{"compound": "Na2BiCu4O8", "space_group": "P2/c", "method": "DFT (r2SCAN)", "maximum magnetic moment on an individual atom [Bohr magnetons]": 0.58, "volume magnetization μ0M [T]": 0.00, "E(lowest non-FM order) − E(FM) [meV per magnetic atom]": -24}
{"compound": "CuZn2NiS4", "space_group": "I-42m", "method": "DFT (r2SCAN)", "maximum magnetic moment on an individual atom [Bohr magnetons]": 1.38, "volume magnetization μ0M [T]": 0.00, "E(lowest non-FM order) − E(FM) [meV per magnetic atom]": -72}
{"compound": "KSr3Ge2Ta2O12", "space_group": "Pn-3m", "method": "DFT (r2SCAN)", "remark": "the magnetic order is undecided", "maximum magnetic moment on an individual atom [Bohr magnetons]": 0.20, "volume magnetization μ0M [T]": 0.05, "absolute value of the spin polarization at EF [%]": 97, "E(lowest non-FM order) − E(FM) [meV per magnetic atom]": 3}
{"compound": "Mn2Fe2BAs2", "space_group": "I4/m", "method": "DFT (r2SCAN)", "maximum magnetic moment on an individual atom [Bohr magnetons]": 2.95, "volume magnetization μ0M [T]": 1.36, "absolute value of the spin polarization at EF [%]": 7, "E(lowest non-FM order) − E(FM) [meV per magnetic atom]": 86}